Simulation summary

## strontium zirconium selenide (SrZrSe3) (space group Pnma, no. 62), +0.5% uniaxial strain parallel to [001]
r²SCAN results
lattice constant a: 9.007 Å
lattice constant b: 3.989 Å
lattice constant c: 14.65 Å
density: 5.248 g/cm³
mean distance to the nearest neighbour: 2.760 Å
shortest distance from Sr to its first shell of neighbours: 3.195 Å